First-principles data

r2SCAN ΔSCF on r2SCAN+rVV10 geometries run on (101)-oriented α-cristobalite SiO2 with 4.9 × 10¹⁴ surface NH2 groups/cm², O atom (in CHO; bonded to C, and to Si of the surface) of reacted CO (turned into CH2NO (with NH2 from the slab, on Si)), surface coverage 0.61 nm⁻² (remark: its lab check passed, but had no case like this; one of several forms of this termination; the surface is metastable, as it has a lower form; other products may be lower) finished: core-level O 1s binding energy (from the vacuum level of the adsorbate-free surface, calibrated to one measured line) = 537.43 eV, core-level O 1s binding-energy shift (relative to the substrate's own line) = 1.07 eV, initial-state part of the O 1s shift (relative to the substrate's own line) = 1.03 eV, final-state (screening) part of the O 1s shift (relative to the substrate's own line) = 0.04 eV
r2SCAN ΔSCF on r2SCAN+rVV10 geometries run on hydroxylated monoclinic HfO2(-111) surface (2.3 terminal OH/nm², 2.3 bridging OH/nm²), O atom (in C8H20N2OTa; bonded to H and Ta, and to Hf of the surface) of the adsorbed product of the step O-Ta(NtBu)(NEt2)2* + H2O → O-Ta(NtBu)(NEt2)(OH)* + HNEt2 (earlier: Ta(NtBu)(NEt2)3 binds at O-H and loses NEt2 as HNEt2), surface coverage 0.76 nm⁻² (remark: its lab check passed, but had no case like this; the product may have lower forms) finished: core-level O 1s binding energy (from the vacuum level of the adsorbate-free surface, calibrated to one measured line) = 537.18 eV, core-level O 1s binding-energy shift (relative to the substrate's own line) = 1.98 eV, initial-state part of the O 1s shift (relative to the substrate's own line) = 1.01 eV, final-state (screening) part of the O 1s shift (relative to the substrate's own line) = 0.97 eV
HSE06 ΔSCF on r2SCAN+rVV10 geometries run on hydroxylated (0001) surface of α-Al2O3 with a bridging OH density of 15.3 nm⁻², surface O atom (bonded to H and 2 Al, and to In of the adsorbate; donating 2 H bonds to O; 0.2 Å above the adsorbate-free surface's top heavy atom) beside intact adsorbed In(acac)3, surface coverage 0.73 nm⁻² (remark: its lab check passed, but had no case like this) finished: core-level O 1s binding energy (from the vacuum level of the adsorbate-free surface, calibrated to one measured line) = 536.06 eV, core-level O 1s binding-energy shift (relative to the substrate's own line) = 1.91 eV
r2SCAN ΔSCF on r2SCAN+rVV10 geometries run on hydroxylated monoclinic ZrO2 (001) facet with 7.5 μ-OH groups per nm², surface O atom (bonded to 2 Zr, and to Hf of the adsorbate; 0.7 Å below the adsorbate-free surface's top heavy atom) beside the adsorbed product of the step O-Hf(C5H5)(NMe2)2* + H2O → O-Hf(C5H5)(NMe2)(OH)* + HNMe2 (earlier: HfCp(NMe2)3 binds at O-H and loses NMe2 as HNMe2), surface coverage 0.93 nm⁻² (remark: its lab check passed, but had no case like this; the product may have lower forms) finished: core-level O 1s binding energy (from the vacuum level of the adsorbate-free surface, calibrated to one measured line) = 534.62 eV, core-level O 1s binding-energy shift (relative to the substrate's own line) = -0.40 eV, initial-state part of the O 1s shift (relative to the substrate's own line) = -0.47 eV, final-state (screening) part of the O 1s shift (relative to the substrate's own line) = 0.07 eV
PBEsol ΔSCF on r2SCAN+rVV10 geometries run on (0001) face of hexagonal-phase La2O3 after hydroxylation, with OH at an areal density of 10.0 nm⁻², surface O atom (bonded to 2 La, and to Zr of the adsorbate; 0.2 Å below the adsorbate-free surface's top heavy atom) beside the adsorbed product of the step O-Zr(NMe2)3* + H2O → O-Zr(NMe2)2(OH)* + HNMe2 (earlier: Zr(NMe2)4 binds at O-H and loses NMe2 as HNMe2), surface coverage 0.83 nm⁻² (remark: its lab check passed, but had no case like this; one of several forms of this termination; the surface is metastable, as it has a lower form; the product may have lower forms; a little less sure, as it converged slowly) finished: core-level O 1s binding energy (from the vacuum level of the adsorbate-free surface, calibrated to one measured line) = 532.61 eV